GaNiCoNb in F$\bar{4}$3m, no. 216 / r2SCAN / n(Nb 4d) per atom summed over filled states 4.4 / occupied Nb 4d band centre relative to E$_{F}$ -3.33 eV / n(Co 3d) per atom summed over filled states 7.8 / occupied Co 3d band centre relative to E$_{F}$ -2.74 eV / n(Ni 3d) per atom summed over filled states 8.8 / occupied Ni 3d band centre relative to E$_{F}$ -2.56 eV
Nb6FeIn in Pm-3 / r2SCAN / n(Nb 4d) per atom summed over filled states 4.3 / occupied Nb 4d band centre relative to E$_{F}$ -1.94 eV / n(Fe 3d) per atom summed over filled states 6.6 / occupied Fe 3d band centre relative to E$_{F}$ -2.64 eV / n(In 5s) per atom summed over filled states 1.0 / occupied In 5s band centre relative to E$_{F}$ -6.76 eV
Ti$_{2}$Mn$_{2}$BaO$_{7}$ in Imm2, no. 44 / r2SCAN+U / n(Ba 5p) per atom summed over filled states 5.9 / DOS-weighted average of E − E$_{VBM}$ over occupied Ba 5p states -11.67 eV / n(Mn 3d) per atom summed over filled states 5.2 / DOS-weighted average of E − E$_{VBM}$ over occupied Mn 3d states -2.65 eV / n(Ti 3d) per atom summed over filled states 2.0 / DOS-weighted average of E − E$_{VBM}$ over occupied Ti 3d states -4.21 eV
In$_{2}$Ag$_{2}$Mg in P$\bar{3}$m1, no. 164 / r2SCAN / n(Ag 4d) per atom summed over filled states 9.8 / occupied Ag 4d band centre relative to E$_{F}$ -5.88 eV / n(In 5s) per atom summed over filled states 1.3 / occupied In 5s band centre relative to E$_{F}$ -6.21 eV / n(In 5p) per atom summed over filled states 2.6 / occupied In 5p band centre relative to E$_{F}$ -3.28 eV
C$_{6}$H$_{6}$CdN$_{4}$O$_{4}$ in P$\bar{1}$, no. 2 / r2SCAN+rVV10 / n(Cd 4d) per atom summed over filled states 9.9 / DOS-weighted average of E − E$_{VBM}$ over occupied Cd 4d states -6.37 eV / n(C 2p) per atom summed over filled states 2.7 / DOS-weighted average of E − E$_{VBM}$ over occupied C 2p states -5.45 eV / n(O 2p) per atom summed over filled states 4.8 / DOS-weighted average of E − E$_{VBM}$ over occupied O 2p states -3.49 eV
CoSn$_{2}$F$_{6}$·6H$_{2}$O in P$\bar{1}$, no. 2 / r2SCAN+U+rVV10 / n(Co 3d) per atom summed over filled states 7.2 / DOS-weighted average of E − E$_{VBM}$ over occupied Co 3d states -1.95 eV / n(Sn 5s) per atom summed over filled states 1.7 / DOS-weighted average of E − E$_{VBM}$ over occupied Sn 5s states -3.05 eV / n(Sn 5p) per atom summed over filled states 0.9 / DOS-weighted average of E − E$_{VBM}$ over occupied Sn 5p states -3.01 eV
WNaBr$_{6}$ in C2/c, no. 15 / r2SCAN+U+rVV10 / n(W 5d) per atom summed over filled states 4.3 / n(Br 4p) per atom summed over filled states 5.3 / DOS-weighted average of E − E$_{VBM}$ over occupied Br 4p states -1.91 eV
Tl$_{2}$Hg$_{5}$Te in Cm, no. 8 / r2SCAN / n(Te 5s) per atom summed over filled states 1.8 / occupied Te 5s band centre relative to E$_{F}$ -11.08 eV / n(Te 5p) per atom summed over filled states 4.6 / occupied Te 5p band centre relative to E$_{F}$ -2.38 eV
Ho2Ni2Al in Immm / r2SCAN / n(Ho 5d) per atom summed over filled states 2.2 / occupied Ho 5d band centre relative to E$_{F}$ -2.30 eV / n(Ni 3d) per atom summed over filled states 8.9 / occupied Ni 3d band centre relative to E$_{F}$ -2.06 eV / n(Al 3p) per atom summed over filled states 2.5 / occupied Al 3p band centre relative to E$_{F}$ -2.59 eV
V$_{4}$P$_{3}$ in C2/m, no. 12 / r2SCAN / n(V 3d) per atom summed over filled states 4.1 / occupied V 3d band centre relative to E$_{F}$ -2.20 eV / n(P 3p) per atom summed over filled states 3.8 / occupied P 3p band centre relative to E$_{F}$ -4.38 eV
EuCeOS$_{2}$ in P4/nmm, no. 129 / r2SCAN / n(Eu 4f) per atom summed over filled states 6.6 / occupied Eu 4f band centre relative to E$_{F}$ -0.48 eV / n(O 2p) per atom summed over filled states 4.6 / occupied O 2p band centre relative to E$_{F}$ -4.21 eV / n(S 3p) per atom summed over filled states 4.6 / occupied S 3p band centre relative to E$_{F}$ -2.52 eV
Sc2Ga3Al in P63/mmc / r2SCAN / n(Al 3p) per atom summed over filled states 2.2 / occupied Al 3p band centre relative to E$_{F}$ -3.87 eV
HfMnZnS$_{4}$ in Imma, no. 74 / r2SCAN / n(Zn 3d) per atom summed over filled states 10 / occupied Zn 3d band centre relative to E$_{F}$ -7.39 eV / n(Mn 3d) per atom summed over filled states 5.3 / occupied Mn 3d band centre relative to E$_{F}$ -2.98 eV / n(Hf 5d) per atom summed over filled states 2.5 / n(S 3p) per atom summed over filled states 4.9
GeSiO4 in P3121 / r2SCAN / n(Ge 4s) per atom summed over filled states 0.5 / DOS-weighted average of E − E$_{VBM}$ over occupied Ge 4s states -7.87 eV / n(Ge 4p) per atom summed over filled states 1.0 / DOS-weighted average of E − E$_{VBM}$ over occupied Ge 4p states -4.35 eV / n(Si 3p) per atom summed over filled states 0.9 / DOS-weighted average of E − E$_{VBM}$ over occupied Si 3p states -3.94 eV
IrZrLa$_{2}$P$_{2}$O$_{2}$ in P$\bar{4}$m2, no. 115 / r2SCAN / n(La 5d) per atom summed over filled states 1.4 / occupied La 5d band centre relative to E$_{F}$ -4.23 eV / n(La 4f) per atom summed over filled states 0.2 / occupied La 4f band centre relative to E$_{F}$ -3.38 eV / n(Zr 4d) per atom summed over filled states 3.1 / occupied Zr 4d band centre relative to E$_{F}$ -3.08 eV
Ga$_{3}$Ru$_{6}$Mn$_{6}$Ge in R$\bar{3}$m, no. 166 / r2SCAN / n(Ga 4p) per atom summed over filled states 2.5 / occupied Ga 4p band centre relative to E$_{F}$ -3.79 eV / n(Ge 4s) per atom summed over filled states 1.3 / occupied Ge 4s band centre relative to E$_{F}$ -9.87 eV / n(Ge 4p) per atom summed over filled states 2.8 / occupied Ge 4p band centre relative to E$_{F}$ -4.52 eV
KBe2GaCl6 in C2/c / r2SCAN+rVV10 / n(K 3p) per atom summed over filled states 6.0 / DOS-weighted average of E − E$_{VBM}$ over occupied K 3p states -11.51 eV / n(Ga 4s) per atom summed over filled states 1.9 / DOS-weighted average of E − E$_{VBM}$ over occupied Ga 4s states -2.15 eV / n(Ga 4p) per atom summed over filled states 0.7 / n(Cl 3p) per atom summed over filled states 5.4
InAg$_{2}$NaF$_{6}$ in P2$_{1}$/c, no. 14 / r2SCAN / n(F 2p) per atom summed over filled states 5.6 / DOS-weighted average of E − E$_{VBM}$ over occupied F 2p states -3.53 eV
Ag$_{2}$SrSiSe$_{2}$S$_{2}$ in C2, no. 5 / r2SCAN / n(Ag 4d) per atom summed over filled states 9.8 / DOS-weighted average of E − E$_{VBM}$ over occupied Ag 4d states -4.42 eV / n(Si 3p) per atom summed over filled states 2.2 / n(Se 4p) per atom summed over filled states 4.8 / DOS-weighted average of E − E$_{VBM}$ over occupied Se 4p states -3.69 eV / n(S 3p) per atom summed over filled states 4.9
Tl2HfSb2O6 in C2/m / r2SCAN+rVV10 / n(Sb 5s) per atom summed over filled states 1.3 / DOS-weighted average of E − E$_{VBM}$ over occupied Sb 5s states -7.12 eV / n(Sb 5p) per atom summed over filled states 1.6 / DOS-weighted average of E − E$_{VBM}$ over occupied Sb 5p states -4.36 eV / n(O 2p) per atom summed over filled states 5.0 / DOS-weighted average of E − E$_{VBM}$ over occupied O 2p states -3.43 eV
WBi$_{3}$O$_{7}$ in C2, no. 5 / r2SCAN+U / n(O 2p) per atom summed over filled states 5.0 / DOS-weighted average of E − E$_{VBM}$ over occupied O 2p states -4.20 eV
AlGa$_{2}$La$_{8}$ in C2/m, no. 12 / r2SCAN / n(Ga 4p) per atom summed over filled states 2.1 / occupied Ga 4p band centre relative to E$_{F}$ -1.30 eV / n(Al 3p) per atom summed over filled states 2.1 / occupied Al 3p band centre relative to E$_{F}$ -1.30 eV
ZnYPO in P4/nmm, no. 129 / r2SCAN / n(O 2p) per atom summed over filled states 4.9 / DOS-weighted average of E − E$_{VBM}$ over occupied O 2p states -4.01 eV
C$_{14}$H$_{10}$F$_{2}$N$_{2}$O$_{2}$ in P2$_{1}$/c, no. 14 / r2SCAN+rVV10 / n(N 2p) per atom summed over filled states 3.6 / DOS-weighted average of E − E$_{VBM}$ over occupied N 2p states -6.42 eV / n(F 2p) per atom summed over filled states 5.3 / DOS-weighted average of E − E$_{VBM}$ over occupied F 2p states -6.16 eV
scheelite-type KTcO4 in I41/a / r2SCAN / n(K 3p) per atom summed over filled states 6.0 / DOS-weighted average of E − E$_{VBM}$ over occupied K 3p states -10.18 eV / n(Tc 4d) per atom summed over filled states 4.2 / DOS-weighted average of E − E$_{VBM}$ over occupied Tc 4d states -3.97 eV / n(O 2p) per atom summed over filled states 4.7 / DOS-weighted average of E − E$_{VBM}$ over occupied O 2p states -1.59 eV
ThLa$_{2}$SrN$_{4}$ in Fmm2, no. 42 / r2SCAN / n(La 5d) per atom summed over filled states 1.5 / DOS-weighted average of E − E$_{VBM}$ over occupied La 5d states -1.80 eV / n(La 4f) per atom summed over filled states 0.2 / DOS-weighted average of E − E$_{VBM}$ over occupied La 4f states -1.31 eV / n(Th 6d) per atom summed over filled states 2.0 / DOS-weighted average of E − E$_{VBM}$ over occupied Th 6d states -1.92 eV
Y2MgAu4In in P4/mmm / r2SCAN / n(In 5p) per atom summed over filled states 2.5 / occupied In 5p band centre relative to E$_{F}$ -3.05 eV
FeSc2PuO8 in Cmmm / r2SCAN+U / n(Pu 5f) per atom summed over filled states 4.7 / DOS-weighted average of E − E$_{VBM}$ over occupied Pu 5f states -2.25 eV / n(O 2p) per atom summed over filled states 4.7 / DOS-weighted average of E − E$_{VBM}$ over occupied O 2p states -2.26 eV
GaIn$_{3}$Zn$_{4}$Ba$_{2}$ in P$\bar{4}$m2, no. 115 / r2SCAN / n(In 5p) per atom summed over filled states 3.1 / occupied In 5p band centre relative to E$_{F}$ -2.07 eV / n(Ga 4s) per atom summed over filled states 1.5 / occupied Ga 4s band centre relative to E$_{F}$ -5.67 eV / n(Ga 4p) per atom summed over filled states 2.7 / occupied Ga 4p band centre relative to E$_{F}$ -2.30 eV
Ca2AgAuP2 in P-6m2 / r2SCAN / n(Ag 4d) per atom summed over filled states 9.8 / occupied Ag 4d band centre relative to E$_{F}$ -6.03 eV / n(Au 5d) per atom summed over filled states 9.6 / occupied Au 5d band centre relative to E$_{F}$ -5.86 eV / n(P 3p) per atom summed over filled states 4.6 / occupied P 3p band centre relative to E$_{F}$ -3.64 eV
InIr$_{4}$Sr$_{2}$Ge$_{3}$ in P$\bar{4}$m2, no. 115 / r2SCAN / n(Ir 5d) per atom summed over filled states 8.3 / occupied Ir 5d band centre relative to E$_{F}$ -2.78 eV / n(In 5s) per atom summed over filled states 1.2 / occupied In 5s band centre relative to E$_{F}$ -6.24 eV / n(In 5p) per atom summed over filled states 2.0 / occupied In 5p band centre relative to E$_{F}$ -3.94 eV
silver monofluoride (AgF) in P6$_{3}$/mmc, no. 194 / r2SCAN / n(Ag 4d) per atom summed over filled states 9.9 / DOS-weighted average of E − E$_{VBM}$ over occupied Ag 4d states -1.35 eV / n(F 2p) per atom summed over filled states 5.7 / DOS-weighted average of E − E$_{VBM}$ over occupied F 2p states -3.80 eV